Calculated properties

* AlScO3 (space group C2/m): DFT (PBEsol) mass per unit volume 3.551 g cm⁻³, ⟨d_NN⟩ 1.829 Å, lattice parameter a 12.60 Å, lattice constant b 3.116 Å, c-axis lattice parameter 5.839 Å, conventional unit cell angle β 101.8 °; vs experiment: AlScO3 (perovskite, Pnma): density = 4.28 g/cm³
* In3ScO6 (space group R3): WC (remark: doubtful) reciprocal of the direction-averaged inverse hole effective mass 1.931 m₀